First-principles data

When SnZn₃SeTe₃ (R3m, #160) is calculated with PET-OMAD-S (machine-learned potential), the volume is 25.6 Å³/atom.
We ran r2SCAN on SnGe₃Si₈ (P3m1, #156) and found that its energy of formation is 0.06 eV/atom.
When Sb₂O₂Se (I4/mmm, #139) is calculated with PBEsol (remark: without LO-TO splitting), the top optical phonon is 423 cm-1.
When Sn₂PtSe₆ (P-31m, #162) is calculated with LDA, the hole mass (harmonic mean over directions) is 0.145 m_e, the shear modulus (Hill average) is 19.77 GPa, the Young's modulus (Hill average) is 50.45 GPa, the elastic constant C11 is 124.8 GPa and the elastic constant C12 is 34.78 GPa.